Calculated properties

Q: What does r2SCAN meta-GGA give for Au1 Ga1 La1 (Pnma)?
A: The reflectance (450 nm) is 49 %, the reflectance (550 nm) is 54 %, the reflectance (633 nm) is 52 % and the reflectance (650 nm) is 52 %.

Q: What does r2SCAN meta-GGA give for O2 Os1 (P42/mnm)?
A: The field gradient Vzz (O) is -2.26 ×10²¹ V/m², the field gradient's asymmetry (O) is 0.41, the quadrupole coupling size (O) is 1.40 MHz and the highest NQR line (O) is 0.407 MHz.

Q: What does r2SCAN meta-GGA give for Nd1 Tl1 Zn1 (P63/mmc)?
A: The permittivity at 633 nm (ε1) is 0.10 and the permittivity at 633 nm (ε2) is 16.

Task: estimate the r2SCAN meta-GGA result for Pt2 Y3 Zn3 (P-62m).
Answer: resistivity times mean free path along worst axis 27.8 ×10⁻¹⁶ Ω m²

Task: estimate the r2SCAN meta-GGA result for Al1 As2 Cu2 Ga1 O10 (P21).
Answer: distance to the next valence band of its spin 0.01 eV

Q: What does r²SCAN+rVV10 shifted to the HSE06 gap give for Cs1 P1 (P212121)?
A: The refractive index at long wavelengths is 2.52, the electronic permittivity is 6.36, the refractive index at 589 nm is 2.83, the birefringence at long wavelengths is 0.425, the birefringence at 589 nm is 0.296 and the onset of direct absorption at 1 per μm is 1.77 eV.

Q: What does r2SCAN meta-GGA give for C2 Pt1 Zr4 (Cmcm)?
A: The wavelength (dip in reflectance) is 460 nm and the reflectance (dip in reflectance) is 36 %.

Task: estimate the r2SCAN meta-GGA result for As1 Hf4 Ni1 (I422).
Answer: unscreened plasma energy of free electrons 2.88 eV, least unscreened plasma energy over polarisations 2.55 eV, lowest plasmon 18.85 eV, plasmonic quality −ε1/ε2 at 633 nm 0.06, sunlight absorbed by an opaque piece 42 % and daylight through a 10 nm film 29 %